When WO3 in P4/nmm (+3% shear strain between [001] and [110]) is calculated with optB88-vdW, the energy relative to the unstrained cell is 2.255 meV/atom and the shear stress is 1.755 GPa.